First-principles data

Compound & Theory & Remark & Result \\
\hline
silica (100) [P41212]/rhombohedral KNdTe2 (10-14) interface & r2SCAN+rVV10 with HSE06 band edges & 4f levels left out & valence offset (film less substrate) -3.43 eV; conduction offset (film less substrate) 2.54 eV \\
tetragonal MnGa (001)/cubic calcium sulfide (100) & r2SCAN+rVV10 & - & shortest distance across 3.16 Å \\